Compound & Symmetry & Case & Theory & Remark & Result \\
\hline
LaGe2TaO6 & P4/mmm & - & LAK & - & density of states N(E) averaged over approximately E$_{F}$ ± 0.2 eV 0.254 states/eV per atom \\
Cs$_{2}$CuSbF$_{6}$ & P4/mmm, tetragonal & at p = 10 GPa & PBEsol & - & atomic volume 15.6 Å3/atom \\
YScInN$_{3}$ & C2/m, monoclinic & at p = 12 GPa & r²SCAN & - & maximum first-shell Sc–neighbour separation r$_{max}$ 2.324 Å; relative volume change -5.627 % \\
Li$_{2}$LaAl & Fm$\bar{3}$m, cubic & - & WC & doubtful & mean Fermi speed 3.615 10⁵ m/s \\